First-principles data

r2SCAN+rVV10 run on Mg27Te23S4 in F-43m, cubic finished: calculated density = 3.63 g cm⁻³, formation energy ΔE_cp relative to the most competing phases = 35 meV per atom, E_coh = 3.30 eV per atom